First-principles data

At the r²SCAN level, an O atom (bonded to 2 Ga and 1 Zn; 3.36 Å from the defect) (the higher in coupling of 2 such) at an O vacancy with two H 3.4 and 5.8 Å away (charge +2; as one H on metal and a hydroxyl; the missing O was bonded to 2 Ga and 1 Zn; the metals nearest to the vacant site are Ga at 1.7 Å, Ga at 2.0 Å, Zn at 2.2 Å, Ga at 3.3 Å and Zn at 3.4 Å) in amorphous Ga-Zn-O with Ga:Zn = 2:1 (remark: such values missed their lab check; a learned potential made the glass; includes a lasting rearrangement of the glass) shows a ¹⁷O quadrupole coupling C_Q (eQV_zz/h) of 6.13 MHz and an EFG asymmetry parameter η of 0.37.

According to r²SCAN, amorphous Ru72B28 with one Ru atom replaced by Sn (averaged over the different sites) (remark: this method missed its lab check; a learned potential made the glass; some hops differ from the host atom's; only 1 site gave a value; sites were chosen for an easy hop of the host's atom) has an excess activation energy of vacancy-mediated hopping over Ru's own (hop barrier difference less vacancy binding) of -1.37 eV.

According to RPBE + harmonic transition-state theory on rescaled r2SCAN geometries and vibrations, Cl migration by the interstitial mechanism in NbC in Fm-3m (at rest Cl takes a site of C and pushes that atom out, under 1 bar each of HCl and H2, as if the solution stayed dilute and no compound formed) (remark: not checked against measurements; the defect's cell may have distorted, which slightly raises its energy; the small cell strains the interstitial, raising its energy; the small cell strains the saddle, raising its energy; a lower path may have been missed; reaching this path from the most stable site may cost more) has a log10 permeability in atoms/(m·s) at 100 °C of -143.2, a log10 permeability in atoms/(m·s) at 400 °C of -71.8 and a log10 permeability in atoms/(m·s) at 800 °C of -38.6.

According to rev-vdW-DF2, an ordered monolayer of the amine C10H6F17N (R-NH2 → RNH2*, R = 1H,1H,2H,2H-perfluorodecyl) on bare CoSi2(111), ending in a Si-Co-Si trilayer (packing density 2.73 molecules/nm², 1 per supercell) has a number of gauche torsions along the tails, N_g of 0 per cell, an average number of bonds formed with the substrate of 1 per molecule and a N–Si adsorption bond length (N of the molecule, Si of the surface) of 2.00 angstrom.